[r2SCAN] Ca3Ag3In in C2/m: resistivity times mean free path along worst axis = 33.1 ×10⁻¹⁶ Ω m²
[r2SCAN] Ca5AuGa4 in P4/mmm: resistivity times mean free path along worst axis = 17.7 ×10⁻¹⁶ Ω m²
[r2SCAN] Mg6Co2In in Immm: resistivity times mean free path along worst axis = 24.3 ×10⁻¹⁶ Ω m², spin polarisation of current = 76 %
[r2SCAN] Zr4TiIn3 in I4/mmm: resistivity times mean free path along worst axis = 39.1 ×10⁻¹⁶ Ω m²